Simulation summary

Formula  Symmetry  Case  Method  Remark  Result
Sr2RhGa6  -  slab model of the (10-10) surface, roughly 10 angstroms thick, using the ordered phase's crystallographic axes, outermost gallium atoms replaced by tin  vdW-DF-cx  -  density of states within about 0.2 eV of the Fermi level 0.399 states/eV per atom
ScSH  P-6m2  (11-20) surface, 8.7 Å film  r2SCAN+D3(BJ)-ATM  -  electron affinity 3.52 eV
tetragonal Ba2AgSbO6  I4/m  -  MACE-MPA-0 (machine-learned potential)  -  volume 15.7 Å³/atom
W3MoS3Te5  P1  Sb substituting for S (site 3 of 3), 1 in 6  hybrid DFT (HSE06)  -  calculated widest gap near the Fermi level 0.269 eV; calculated gap between filled and empty levels 0.000 eV
Ti2Pd2Ag  -  (100) film, about 15 Å thick (on the ordered crystal's own axes), with Au for the outermost Pd  HISS  doubtful  work function 3.79 eV
tetragonal FeCoAl2  P4/mmm  ε_biaxial = +2.25%, strain plane (001)  AM05  -  density of states within about 0.4 eV of the Fermi level 0.823 states/eV per atom; spin polarisation near the Fermi level -38.33 %; largest spin moment on one atom 0.584 μB
orthorhombic Cs2CdS2  Ibam  Cl_S, 1 out of 12  hybrid DFT (HSE06)  -  lattice constant a 7.792 Å; lattice constant b 13.94 Å; lattice constant c 6.673 Å; change in volume per atom 2.092 %
cubic AgAu3GeSb3  Pm-3m  -  DFT (r2SCAN)  -  density of states within about 0.4 eV of the Fermi level 0.452 states/eV per atom